Simulation summary

r2SCAN predicts that a Co atom occupying a Fe lattice site (site 2 of 2) in 6H-BaFeO$_3$ (1 in 6) has a density of states within about 0.4 eV of the Fermi level of 0.167 states/eV per atom, a spin polarisation near the Fermi level of -75.98 %, a net spin moment of the cell of 19 μB and a largest spin moment on one atom of 3.810 μB.
r2SCAN+SOC predicts that tetragonal InPdTi$_2$ [P4/mmm] has a density of states within about 0.4 eV of the Fermi level of 1.105 states/eV per atom.
WC gives Cd substituting for Ti in B11 TiAu [P4/nmm] (1 in 16) a density of states within about 0.4 eV of the Fermi level of 0.711 states/eV per atom.
optPBE-vdW predicts that a neutral Hf vacancy defect (next to 9 Ag and 1 Pd) in tetragonal Ag$_3$Hf$_2$Pd [P4mm] (24-atom cell) has a density of states within about 0.4 eV of the Fermi level of 0.478 states/eV per atom.
HSE06 predicts that IrCuIn4 [P4/mmm] has a density of states within about 0.4 eV of the Fermi level of 0.365 states/eV per atom.
r2SCAN predicts that tetragonal Al$_2$Ni$_9$Si [P4/mmm] has a density of states within about 0.4 eV of the Fermi level of 0.901 states/eV per atom.
r2SCAN gives LuPdAl [P31m] a density of states within about 0.4 eV of the Fermi level of 0.581 states/eV per atom.
mBEEF gives a Ca atom occupying a Sr lattice site in tetragonal NPtSbSr$_2$ [P4/mmm] (1 in 12) a density of states within about 0.4 eV of the Fermi level of 0.264 states/eV per atom.
HSE06 gives a Pt atom occupying an Ir lattice site in orthorhombic IrSnY [Pnma] (1 in 8) a density of states within about 0.4 eV of the Fermi level of 0.429 states/eV per atom.
HSE06 predicts that a neutral Si vacancy in Co3Si [Pm-3m] (32-atom cell) has a density of states within about 0.4 eV of the Fermi level of 0.224 states/eV per atom, a spin polarisation near the Fermi level of 12.85 % and a largest spin moment on one atom of 1.908 μB.
MVS gives Sc2Pt9Zn [P4/mmm] a density of states within about 0.4 eV of the Fermi level of 0.633 states/eV per atom.
r2SCAN predicts that an Ag atom occupying an Al lattice site in CaF2-type Al$_2$Pt (1 in 16) has a density of states within about 0.4 eV of the Fermi level of 0.375 states/eV per atom.
HSE06 predicts that a neutral Ir vacancy (site 3 of 3) in MoIr5Al4 [P4/mmm] (40-atom cell) has a density of states within about 0.4 eV of the Fermi level of 0.165 states/eV per atom.
r2SCAN predicts that a Pt atom occupying a Pd lattice site in monoclinic Cu$_2$Pd$_2$Sn [C2/m] (1 in 12) has a density of states within about 0.4 eV of the Fermi level of 0.356 states/eV per atom.
rMS-RPBEl gives an Ag atom occupying a Ti lattice site in C15 Cr$_2$Ti (25% Ag) a density of states within about 0.4 eV of the Fermi level of 0.994 states/eV per atom.
HSE06 gives a Sc atom occupying a Ti lattice site in hexagonal STi [P$\bar{6}$m2] (1 in 18) a density of states within about 0.4 eV of the Fermi level of 0.196 states/eV per atom.